| compound | space group | system | method | remark | result |
|---|---|---|---|---|---|
| Fe<sub>2</sub>YGe<sub>2</sub> | I4/mmm, tetragonal | - | v2-sregTM | - | D(E) averaged from about 0.4 eV below to about 0.4 eV above E<sub>F</sub> 0.706 states/eV per atom; DOS spin polarization near E<sub>F</sub> -39.13 %; highest spin magnetic moment among all atomic sites 0.888 Bohr magnetons |
| CoAuCu4Sn6 | P-3m1 | (10-10) surface, 3.5 Å film | HISS | doubtful | highest spin magnetic moment among all atomic sites 1.965 Bohr magnetons |
| TlHg<sub>2</sub>AgS<sub>4</sub> | I-42m, tetragonal | Cd<sub>Hg</sub> center, 1-in-8 replacement | r²SCAN+rVV10 | - | energy of substitution -1.14 eV |
| InCu<sub>4</sub>Mn | P6<sub>3</sub>mc, hexagonal | neutral In<sub>Cu</sub> center (site 2 of 2), 36 atoms per supercell | PBEsol | - | D(E) averaged from about 0.4 eV below to about 0.4 eV above E<sub>F</sub> 0.419 states/eV per atom; DOS spin polarization near E<sub>F</sub> -27.38 %; total magnetization of the cell 25.32 Bohr magnetons; highest spin magnetic moment among all atomic sites 3.938 Bohr magnetons |